DFT (LDA) gives orthorhombic germanium monosulfide (space group Pnma) (remark: of the electrons alone, at long wavelengths) a refractive index n of 4.18 and an optical birefringence of 0.232. When it is measured, the refractive index is 3.48 (at 589 nm).

PBE+D3 predicts that NaCl-type strontium sulfide (remark: of the electrons alone, at long wavelengths) has a refractive index n of 2.17 and an optical birefringence of 0.000. Experiment gives it a refractive index of 2.107 (B1, at 589 nm).

revPBE+D3 predicts that layered perovskite strontium pyroniobate (space group Cmc21) (remark: of the electrons alone, at long wavelengths) has a refractive index n of 2.16 and an optical birefringence of 0.158. In experiments on it, the refractive index is 2.16 (at 589 nm, middle principal value).

DFT-r2SCAN gives double perovskite strontium aluminum niobate (crystal structure from r2SCAN with D4 dispersion) (remark: of the electrons alone, at long wavelengths) a refractive index n of 2.06 and an optical birefringence of 0.000.

r2SCAN+D3 predicts that NdPO4 (space group P21/c) (remark: of the electrons alone, at long wavelengths) has a refractive index n of 1.82 and an optical birefringence of 0.0683. In the lab, it shows a refractive index of 1.795 (monazite, at 589 nm, middle principal value, natural mineral).

HSEsol predicts that chalcopyrite ZnSiAs2 (space group I-42d) (remark: of the electrons alone, at long wavelengths) has a refractive index n of 3.21 and an optical birefringence of 0.0229. In the lab, it shows a refractive index of 3.19 (chalcopyrite, at 10600 nm).

r2SCAN with independent particles and r2SCAN's gap, at 589 nm gives C (space group Fd-3m) (on the r2SCAN structure) a refractive index n of 2.43 and an optical birefringence of 0.000. In the lab, it shows a refractive index of 2.419 (diamond, at 589 nm, yellow light). In the lab, C (graphite, P63/mmc) shows a size of the birefringence of 0.5 (single crystal).

B3LYP predicts that celestine (SrSO4) (space group Pnma) (remark: of the electrons alone, at long wavelengths) has a refractive index n of 1.60 and an optical birefringence of 0.00825. In the lab, it shows a refractive index of 1.622 (celestine) and a size of the birefringence of 0.009 (celestite, single crystal, at 589 nm).

r2SCAN with independent particles and G0W0's gap, at 589 nm predicts that ScF3 (space group Pm-3m) (on the r2SCAN structure) has a refractive index n of 1.37 and an optical birefringence of 0.000. In experiments on it, the refractive index is 1.401 (at 589 nm).

DFT-r2SCAN predicts that 2H-zinc sulfide (using the r2SCAN-rVV10 relaxed structure) (remark: of the electrons alone, at long wavelengths) has a refractive index n of 2.32 and an optical birefringence of 0.0242. In experiments on ZnS (phase not stated), the refractive index is 2.356 (298 K). In experiments on ZnS (wurtzite, P63mc), the size of the birefringence is 0.02.

DFT-PBEsol gives 6H-perovskite Ba3ZnSb2O9 (remark: of the electrons alone, at long wavelengths) a refractive index n of 2.10 and an optical birefringence of 0.0381.

r2SCANh gives orthorhombic lanthanum gallate (remark: of the electrons alone, at long wavelengths) a refractive index n of 2.10 and an optical birefringence of 0.0341.